First-principles data

[Tersoff (force field)] C [Fd-3m], +2% biaxial strain in the (001) plane: elastic strain energy = 16.06 meV/atom, direction-averaged in-plane stress σ_ip (positive for tension) = 21.87 GPa